Calculated properties

With r²SCAN, we obtain for Cd1 Lu2 Pd2 (space group P4/mbm) a calculated Eg of 0.00 eV.